Simulation summary

the first intermediate in the aqueous cleavage of the B-N bond of B(OH)2-NHSiH3 (a cluster model of SiBN) by acid hydrolysis with H3O⁺, 3 further explicit waters, etchant at 1 mol/L, associative path; at this point: adduct; ωB97M-V/SMD//B3LYP-D4; B-N Wiberg bond order (bond to the leaving group) 0.61; intrinsic atomic orbital charge on the central B 0.89 e; intrinsic atomic orbital charge on the leaving N -0.84 e